Relaxed structures from a DFT study of C on Se's site in MgZn3Se4 (P-43m)

They can include metastable forms and reference structures, such as a clean host or a free molecule. Learned potentials proposed many of the starting structures, and made any amorphous part.

A periodic cell (CMg6Se23Zn18, charge +2), relaxed in DD-RSH-CAM with forces of up to 0.25 eV/Å left:
48
Lattice="-5.7376 -5.7376 5.7376 -5.7376 5.7376 5.7376 -5.7376 0 -11.4751" pbc="T T T"
Se -7.324 1.454 -7.151
Se -10.085 -1.593 -7.072
Zn -8.642 -3.128 -5.758
Mg -5.78 -0.06 -5.767
Mg -11.497 -0.04 -5.676
Zn -8.454 2.846 -5.458
Se -7.284 -1.557 -4.376
Se -4.299 1.393 -4.325
Se -10.019 1.457 -4.285
Zn -5.778 -2.869 -2.93
Zn -8.558 -0.023 -2.943
Zn -2.953 -0.028 -2.881
Zn -14.294 0.317 -2.877
Zn -11.339 2.954 -2.883
Zn -5.619 2.777 -2.8
Zn -11.868 -2.513 -2.487
Se -7.263 -4.295 -1.592
Se -9.947 4.423 -1.573
Se -9.947 -1.516 -1.527
Se -4.325 -1.48 -1.481
Se -7.213 1.449 -1.484
Se -12.702 1.515 -1.497
Se -15.281 -0.609 -0.599
Zn -8.616 2.941 -0.102
Zn -8.601 -2.963 -0.02
Mg -11.291 0.008 -0.012
Mg -5.788 -0.039 -0.032
Mg -0.503 -0.029 -0.009
C -14.93 0.694 0.69
Se -7.263 -1.464 1.435
Se -9.946 1.537 1.443
Se -7.216 4.333 1.434
Se -12.657 -1.492 1.504
Se -4.321 1.406 1.502
Se -1.592 -1.514 1.584
Zn -6.149 2.529 2.548
Zn -14.318 0.002 2.595
Zn -5.807 -2.811 2.855
Zn -8.64 0 2.863
Zn -3.028 -0.075 3.004
Se -7.341 -4.189 4.244
Se -10.021 -1.438 4.304
Se -7.24 1.44 4.365
Mg -11.537 0.04 5.647
Zn -8.719 2.878 5.748
Zn -8.726 -2.837 5.791
Se -10.129 1.486 7.2
Se -7.359 -1.396 7.271
